compound & symmetry & theory & remark & TO(Γ) frequency [1/cm] \\
\hline
tricobalt tetroxide & Fd$\bar{3}$m & HSE06+D3 & D3 may have made this false; the highest polar mode's & 703 \\
chalcopyrite CuGaS2 & I-42d & B3LYP & the highest polar mode's & 344 \\